Computed values

Within PBE+D3(BJ), a 2D sheet of PtS2 (space group P-3m1) (2 layers) is found to have an electron affinity χ of 4.8 eV.

A (11-20) slab of Li3InGa (space group R3m) (9.0 Å film) was studied in DFT (PBEsol), where its surface energy equals 0.8 J/m^2.

Within DFT (PBE), oxygen substituting for nitrogen (O_N) (next to 5 Nb and 1 Ti) in TiNb2CN2 (space group I4mm) (10% O) is found to have a near-Fermi-level density of states (DOS, window half-width ≈ 0.4 eV) of 0.424 states/eV per atom.

A neutral phosphorus-site vacancy (V_P) in LiFeP (space group P4/nmm) (24-atom cell, from the pure elements) was studied in DFT (PBE) (remark: doubtful: it includes the strain energy of another functional's geometry), where its E_form equals 3.6 eV.